Compound & Case & Theory & Remark & Result \\
\hline
SiO₂/Si(001) stack & Si dangling bond (backed by three Si, a model of the Pb1 centre) with B in place of the Si (charge 0; 1.1 Å into the Si from the interface; nearest its centre are B at 0.0 Å, Si at 2.0 Å and Si at 2.0 Å) in a stack & PBEsol on HSE06 geometries & atoms' shifts narrowly missed their lab check; one small model of the interface & initial-state Si 2p binding-energy shift caused by the defect (one atom 3.7 Å from the defect's centre) -0.03 eV; initial-state Si 2p binding-energy shift caused by the defect (one atom 3.8 Å from the defect's centre) -0.07 eV; initial-state O 1s binding-energy shift caused by the defect (one atom 3.8 Å from the defect's centre) -0.06 eV; initial-state Si 2p binding-energy shift caused by the defect (mean over 3 atoms 3.9 Å from the defect's centre) -0.04 eV; initial-state Si 2p binding-energy shift caused by the defect (mean over 2 atoms 4.0 Å from the defect's centre) 0.11 eV \\
Si3N4 on the polar faces of GaN & Si dangling bond (backed by three N) with added OH (charge 0; 1.4 Å into the amorphous Si3N4 from the interface at the N face (000-1) of GaN; nearest its centre are O at 0.5 Å, H at 1.0 Å and Si at 1.3 Å) in a stack & PBEsol on HSE06 geometries & atoms' shifts narrowly missed their lab check; one small model of the interface & initial-state Si 2p binding-energy shift caused by the defect (one atom 1.3 Å from the defect's centre) 0.33 eV; initial-state N 1s binding-energy shift caused by the defect (one atom 2.4 Å from the defect's centre) -0.01 eV; initial-state N 1s binding-energy shift caused by the defect (one atom 2.5 Å from the defect's centre, the lower in value of 2 sorts there) -0.07 eV; initial-state N 1s binding-energy shift caused by the defect (one atom 2.5 Å from the defect's centre, the higher in value of 2 sorts there) 0.03 eV; initial-state N 1s binding-energy shift caused by the defect (one atom 2.6 Å from the defect's centre) 0.03 eV; initial-state N 1s binding-energy shift caused by the defect (one atom 3.0 Å from the defect's centre) 0.07 eV \\
amorphous SiO2 on amorphous InGaZnO4 (model 2) & O vacancy with added N (charge -1; 1.7 Å into the amorphous SiO2 from the interface; nearest its centre are N at 0.0 Å, Si at 1.7 Å and Si at 1.7 Å) in a stack & PBEsol on HSE06 geometries & atoms' shifts narrowly missed their lab check; one small model of the interface & initial-state Si 2p binding-energy shift caused by the defect (one atom 3.4 Å from the defect's centre) -0.14 eV; initial-state Si 2p binding-energy shift caused by the defect (one atom 3.7 Å from the defect's centre) -0.07 eV; initial-state Si 2p binding-energy shift caused by the defect (one atom 4.0 Å from the defect's centre) -0.12 eV \\
HfO2/SiO2 on Si0.75Ge0.25(001) strained to Si & Si vacancy (charge 0; 1.7 Å into the Si0.75Ge0.25 from the Si0.75Ge0.25/SiO2 interface at the channel's upper face; nearest its centre are O at 1.2 Å, Si at 2.1 Å and Ge at 2.2 Å) in a stack & PBEsol on HSE06 geometries & atoms' shifts narrowly missed their lab check; one small model of the interface; the alloy is an ordered stand-in; atoms move off their sites & initial-state Si 2p binding-energy shift caused by the defect (mean over 2 atoms 3.9 Å from the defect's centre, the higher in value of 2 sorts there) -0.08 eV; initial-state Si 2p binding-energy shift caused by the defect (mean over 2 atoms 4.0 Å from the defect's centre) -0.08 eV \\
nitrided SiO2 on Si0.75Ge0.25(110) strained to Si & Si dangling bond (backed by two Si and one Ge) (charge -1; 0.3 Å into the Si0.75Ge0.25 from the interface; nearest its centre are Si at 0.0 Å, Si at 2.3 Å and Si at 2.4 Å) in a stack & PBEsol on HSE06 geometries & atoms' shifts narrowly missed their lab check; one small model of the interface & initial-state Si 2p binding-energy shift caused by the defect (one atom 0.0 Å from the defect's centre) -0.97 eV; initial-state Si 2p binding-energy shift caused by the defect (one atom 2.3 Å from the defect's centre) -0.53 eV; initial-state Si 2p binding-energy shift caused by the defect (one atom 2.4 Å from the defect's centre) -0.51 eV; initial-state Ge 2p binding-energy shift caused by the defect (one atom 2.4 Å from the defect's centre) -0.50 eV; initial-state O 1s binding-energy shift caused by the defect (one atom 3.1 Å from the defect's centre) -0.48 eV; initial-state O 1s binding-energy shift caused by the defect (one atom 3.4 Å from the defect's centre) -0.44 eV \\
SiO2 on 4H-SiC(11-20) & Si vacancy (charge +2; 3.8 Å into the 4H-SiC from the interface; nearest its centre are C at 0.5 Å, C at 1.6 Å and C at 1.6 Å) in a stack & PBEsol on HSE06 geometries & atoms' shifts narrowly missed their lab check; one small model of the interface; atoms move off their sites & initial-state Si 2p binding-energy shift caused by the defect (one atom 3.0 Å from the defect's centre, the higher in value of 2 sorts there) 0.91 eV; initial-state Si 2p binding-energy shift caused by the defect (mean over 2 atoms 3.1 Å from the defect's centre, the lower in value of 2 sorts there) 0.98 eV; initial-state Si 2p binding-energy shift caused by the defect (mean over 2 atoms 3.1 Å from the defect's centre, the higher in value of 2 sorts there) 1.26 eV; initial-state C 1s binding-energy shift caused by the defect (one atom 3.1 Å from the defect's centre) 0.93 eV; initial-state Si 2p binding-energy shift caused by the defect (one atom 3.2 Å from the defect's centre, the lower in value of 2 sorts there) 0.91 eV; initial-state Si 2p binding-energy shift caused by the defect (one atom 3.2 Å from the defect's centre, the higher in value of 2 sorts there) 1.22 eV \\
Hf₀.₅Zr₀.₅O₂ (orthorhombic, (100) orientation) on SiO₂ (amorphous) & O vacancy (charge 0; 1.9 Å into the amorphous SiO2 from the interface; nearest its centre are Si at 1.2 Å, Si at 1.3 Å and O at 2.1 Å) in a stack & PBEsol on HSE06 geometries & atoms' shifts narrowly missed their lab check; one small model of the interface; the alloy is an ordered stand-in & initial-state Si 2p binding-energy shift caused by the defect (one atom 3.6 Å from the defect's centre, the higher in value of 2 sorts there) 0.15 eV; initial-state O 1s binding-energy shift caused by the defect (mean over 2 atoms 3.9 Å from the defect's centre) 0.00 eV \\
La-incorporated HfO₂/SiO₂ on Si(001) & Si dangling bond (backed by two Si and one O) with added F (charge 0; 0.2 Å into the amorphous SiO2 from the Si/SiO2 interface at the channel's lower face; nearest its centre are F at 0.8 Å, Si at 0.8 Å and O at 2.0 Å) in a stack & PBEsol on HSE06 geometries & atoms' shifts narrowly missed their lab check; one small model of the interface & initial-state Si 2p binding-energy shift caused by the defect (one atom 0.8 Å from the defect's centre) 0.63 eV; initial-state O 1s binding-energy shift caused by the defect (one atom 2.0 Å from the defect's centre) 0.11 eV; initial-state Si 2p binding-energy shift caused by the defect (mean over 2 atoms 2.7 Å from the defect's centre) 0.00 eV; initial-state Si 2p binding-energy shift caused by the defect (one atom 3.6 Å from the defect's centre) 0.06 eV; initial-state O 1s binding-energy shift caused by the defect (one atom 3.8 Å from the defect's centre) -0.04 eV; initial-state O 1s binding-energy shift caused by the defect (one atom 3.9 Å from the defect's centre) 0.00 eV \\